amorphous InGaZnO₄, O atom (bonded to 2 In and 2 Zn; 2.65 Å from the defect) at an O vacancy with one H 2.7 Å away (charge -1; as H on metal; the missing O was bonded to 1 In and 2 Zn; the metals nearest to the vacant site are Zn at 1.2 Å, Zn at 1.8 Å, In at 2.3 Å, Ga at 2.9 Å and Ga at 2.9 Å) | r2SCAN (remark: not checked against measurements; a learned potential made the glass; metals trap two of the electrons, and in HSE06 such forms are almost never as stable as charge +1; without the cell's charged background, about 0.2 eV higher per unit of positive charge; with the core hole its sign may differ) | O 1s XPS binding energy shift (initial-state approximation) referenced to the mean of all O sites in the defect-free film -0.36 eV | change in the atom's initial-state O 1s binding energy on introducing the defect -0.08 eV
amorphous indium gallium oxide with an atomic In:Ga ratio of 1:1, O atom (bonded to 1 In and 2 Ga; 3.46 Å from the defect) at interstitial H (charge -1; as a hydroxyl; nearest metals Ga at 2.3 Å, In at 2.6 Å, In at 2.7 Å, Ga at 2.7 Å and Ga at 2.7 Å) | r2SCAN (remark: not checked against measurements; a learned potential made the glass; metals trap two of the electrons, and in HSE06 such forms are almost never as stable as charge +1; includes a lasting rearrangement of the glass; without the cell's charged background, about 0.2 eV higher per unit of positive charge; with the core hole its sign may differ) | O 1s XPS binding energy shift (initial-state approximation) referenced to the mean of all O sites in the defect-free film -0.65 eV | change in the atom's initial-state O 1s binding energy on introducing the defect -0.26 eV
amorphous multicomponent oxide with In, Ga and Zn cations in a mole ratio of 1:4:1, O atom (bonded to 2 Ga and 1 Zn; to 1 In, 2 Ga and 1 Zn without the defect; 2.42 Å from the defect) at interstitial H (charge +1; as a hydroxyl; nearest metals Zn at 2.5 Å, Ga at 2.6 Å, In at 2.6 Å, Ga at 2.8 Å and Ga at 2.8 Å) | r2SCAN (remark: not checked against measurements; a learned potential made the glass; includes a lasting rearrangement of the glass; without the cell's charged background, about 0.2 eV higher per unit of positive charge; with the core hole its sign may differ) | O 1s XPS binding energy shift (initial-state approximation) referenced to the mean of all O sites in the defect-free film -0.30 eV | change in the atom's initial-state O 1s binding energy on introducing the defect -0.23 eV
amorphous indium zinc oxide with an atomic In:Zn ratio of 1:1, O atom (neighbours Zn at 1.90 Å (which has 4 O), Zn at 1.95 Å (4 O), Zn at 1.99 Å (4 O), In at 2.25 Å (5 O); 2.86 Å from the defect) at interstitial H (charge -1; as H on metal; nearest metals In at 1.8 Å, In at 2.7 Å, Zn at 2.9 Å, In at 2.9 Å and Zn at 3.5 Å) | r2SCAN (remark: not checked against measurements; a learned potential made the glass; the structure isn't a minimum in HSE06; usually not the lowest form at this charge; without the cell's charged background, about 0.2 eV higher per unit of positive charge; with the core hole its sign may differ) | O 1s XPS binding energy shift (initial-state approximation) referenced to the mean of all O sites in the defect-free film -0.19 eV | change in the atom's initial-state O 1s binding energy on introducing the defect -0.59 eV
amorphous Ga-Zn oxide (Ga:Zn = 1:1), O atom (bonded to 2 Ga and 1 Zn; 3.68 Å from the defect) at interstitial H (charge +1; as a hydroxyl; nearest metals Ga at 2.4 Å, Ga at 2.4 Å, Zn at 2.5 Å, Zn at 2.6 Å and Zn at 2.9 Å) | r2SCAN (remark: not checked against measurements; a learned potential made the glass; without the cell's charged background, about 0.2 eV higher per unit of positive charge; with the core hole its sign may differ) | O 1s XPS binding energy shift (initial-state approximation) referenced to the mean of all O sites in the defect-free film 0.16 eV | change in the atom's initial-state O 1s binding energy on introducing the defect 0.13 eV
amorphous indium gallium oxide with an atomic In:Ga ratio of 1:2, O atom (bonded to 2 In and 1 Ga; 3.84 Å from the defect) at an O vacancy (charge 0; the missing O was bonded to 2 Ga; nearest metals Ga at 1.6 Å, Ga at 1.7 Å, Ga at 2.6 Å, In at 3.3 Å and In at 3.5 Å) | r2SCAN (remark: not checked against measurements; a learned potential made the glass; with the core hole its sign may differ) | O 1s XPS binding energy shift (initial-state approximation) referenced to the mean of all O sites in the defect-free film -0.18 eV | change in the atom's initial-state O 1s binding energy on introducing the defect -0.02 eV
amorphous multicomponent oxide with In, Ga and Zn cations in a mole ratio of 4:1:1, O atom (bonded to 4 In; 2.76 Å from the defect) at an O vacancy holding one H (charge -1; as H on metal; the missing O was bonded to 4 In; nearest metals In at 1.6 Å, In at 2.0 Å, In at 2.3 Å, In at 2.7 Å and In at 3.8 Å) | r2SCAN (remark: not checked against measurements; a learned potential made the glass; it may ionize in a larger cell; metals trap two of the electrons, and in HSE06 such forms are almost never as stable as charge +1; without the cell's charged background, about 0.2 eV higher per unit of positive charge; with the core hole its sign may differ) | O 1s XPS binding energy shift (initial-state approximation) referenced to the mean of all O sites in the defect-free film 0.13 eV | change in the atom's initial-state O 1s binding energy on introducing the defect 0.03 eV
amorphous Ga2O3, O atom (bonded to 2 Ga; to 3 Ga without the defect; 1.86 Å from the defect) at interstitial H (charge -1; as a hydroxyl; nearest metals Ga at 2.5 Å, Ga at 2.5 Å, Ga at 2.8 Å, Ga at 2.9 Å and Ga at 3.1 Å) | r2SCAN (remark: not checked against measurements; a learned potential made the glass; metals trap two of the electrons; without the cell's charged background, about 0.2 eV higher per unit of positive charge; with the core hole its sign may differ) | O 1s XPS binding energy shift (initial-state approximation) referenced to the mean of all O sites in the defect-free film -0.80 eV | change in the atom's initial-state O 1s binding energy on introducing the defect -1.17 eV
amorphous indium zinc oxide with an atomic In:Zn ratio of 2:1, O atom (bonded to 3 In; 2.01 Å from the defect) at interstitial H (charge -1; as a hydroxyl; nearest metals Zn at 2.5 Å, Zn at 2.7 Å, In at 2.7 Å, In at 3.0 Å and In at 3.0 Å) | r2SCAN (remark: not checked against measurements; a learned potential made the glass; the structure isn't a minimum in HSE06; it may ionize in a larger cell; metals trap two of the electrons, and in HSE06 such forms are almost never as stable as charge +1; includes a lasting rearrangement of the glass; without the cell's charged background, about 0.2 eV higher per unit of positive charge; with the core hole its sign may differ) | O 1s XPS binding energy shift (initial-state approximation) referenced to the mean of all O sites in the defect-free film -0.22 eV | change in the atom's initial-state O 1s binding energy on introducing the defect 0.30 eV
amorphous In-Ga-Zn oxide (In:Ga:Zn = 2:3:1), O atom (bonded to 2 Ga and 1 Zn; 3.73 Å from the defect) at interstitial H (charge +1; as a hydroxyl; nearest metals Ga at 2.4 Å, In at 2.5 Å, Ga at 2.5 Å, Ga at 2.8 Å and Ga at 3.0 Å) | r2SCAN (remark: not checked against measurements; a learned potential made the glass; includes a lasting rearrangement of the glass; without the cell's charged background, about 0.2 eV higher per unit of positive charge; with the core hole its sign may differ) | O 1s XPS binding energy shift (initial-state approximation) referenced to the mean of all O sites in the defect-free film 0.07 eV | change in the atom's initial-state O 1s binding energy on introducing the defect 0.03 eV
amorphous multicomponent oxide with In, Ga and Zn cations in a mole ratio of 5:1:6, O atom (bonded to 2 In and 2 Zn; 2.09 Å from the defect) at an O vacancy with one H 3.7 Å away (charge -1; as H on metal; the missing O was bonded to 2 In and 2 Zn; the metals nearest to the vacant site are Zn at 1.8 Å, In at 2.0 Å, Zn at 2.3 Å, In at 2.7 Å and In at 3.4 Å) | r2SCAN (remark: not checked against measurements; a learned potential made the glass; it may ionize in a larger cell; metals trap two of the electrons, and in HSE06 such forms are almost never as stable as charge +1; without the cell's charged background, about 0.2 eV higher per unit of positive charge; with the core hole its sign may differ) | O 1s XPS binding energy shift (initial-state approximation) referenced to the mean of all O sites in the defect-free film -0.60 eV | change in the atom's initial-state O 1s binding energy on introducing the defect -0.44 eV
amorphous In-Ga-Zn oxide (In:Ga:Zn = 3:1:2), O atom (bonded to 3 In; 3.09 Å from the defect) at an O vacancy holding two H (charge 0; as two H on metals; the missing O was bonded to 2 In, 1 Ga and 1 Zn; nearest metals In at 2.0 Å, In at 2.2 Å, Ga at 2.3 Å, Zn at 2.8 Å and Ga at 3.3 Å) | r2SCAN (remark: not checked against measurements; a learned potential made the glass; includes a lasting rearrangement of the glass; with the core hole its sign may differ) | O 1s XPS binding energy shift (initial-state approximation) referenced to the mean of all O sites in the defect-free film -0.88 eV | change in the atom's initial-state O 1s binding energy on introducing the defect 0.00 eV
amorphous indium zinc oxide with an atomic In:Zn ratio of 1:2, O atom (bonded to 2 In and 2 Zn; 2.81 Å from the defect) at an O vacancy holding one H (charge -1; as H on metal; the missing O was bonded to 5 Zn; nearest metals Zn at 1.8 Å, Zn at 1.9 Å, Zn at 2.1 Å, Zn at 2.2 Å and Zn at 2.3 Å) | r2SCAN (remark: not checked against measurements; a learned potential made the glass; it may ionize in a larger cell; metals trap two of the electrons, and in HSE06 such forms are almost never as stable as charge +1; without the cell's charged background, about 0.2 eV higher per unit of positive charge; with the core hole its sign may differ) | O 1s XPS binding energy shift (initial-state approximation) referenced to the mean of all O sites in the defect-free film 0.17 eV | change in the atom's initial-state O 1s binding energy on introducing the defect 0.08 eV
amorphous multicomponent oxide with In, Ga and Zn cations in a mole ratio of 3:2:1, O atom (bonded to 2 In and 1 Ga; 2.93 Å from the defect) at an O vacancy holding one H (charge -1; as H on metal; the missing O was bonded to 4 In; nearest metals In at 1.9 Å, In at 2.1 Å, In at 2.4 Å, In at 2.9 Å and Ga at 3.5 Å) | r2SCAN (remark: not checked against measurements; a learned potential made the glass; it may ionize in a larger cell; metals trap two of the electrons, and in HSE06 such forms are almost never as stable as charge +1; without the cell's charged background, about 0.2 eV higher per unit of positive charge; with the core hole its sign may differ) | O 1s XPS binding energy shift (initial-state approximation) referenced to the mean of all O sites in the defect-free film -0.50 eV | change in the atom's initial-state O 1s binding energy on introducing the defect 0.03 eV
amorphous Ga-Zn oxide (Ga:Zn = 5:1), O atom (bonded to 3 Ga; 3.75 Å from the defect) at an O vacancy with one H 2.0 Å away (charge -1; as H on metal; the missing O was bonded to 3 Ga; the metals nearest to the vacant site are Ga at 1.2 Å, Ga at 1.5 Å, Ga at 2.9 Å, Ga at 3.3 Å and Ga at 3.5 Å) | r2SCAN (remark: not checked against measurements; a learned potential made the glass; metals trap two of the electrons; includes a lasting rearrangement of the glass; without the cell's charged background, about 0.2 eV higher per unit of positive charge; with the core hole its sign may differ) | O 1s XPS binding energy shift (initial-state approximation) referenced to the mean of all O sites in the defect-free film -1.01 eV | change in the atom's initial-state O 1s binding energy on introducing the defect -1.03 eV